Calculated properties

Task: estimate the LDA result for theta-Al2Cu (space group No. 140) (-0.75% strain applied along the [100] axis).
Answer: D(E) averaged from about 0.2 eV below to about 0.2 eV above EF 0.337 states/eV per atom, strain energy per atom 0.353 meV per atom and applied uniaxial stress (σ > 0 for tension) -1.254 GPa